First-principles data

Calculations on Rh(PF3)2/Rh(100) with rev-vdW-DF2 (remark: a ligand is bound by another atom than usual) yield a shortest bond from adsorbate Rh to surface Rh of 2.54 Å, a shortest bond from adsorbate P to surface Rh of 2.27 Å, a Rh-F bond length within the adsorbate of 2.33 Å and a longest F-P bond length within the adsorbate of 1.70 Å.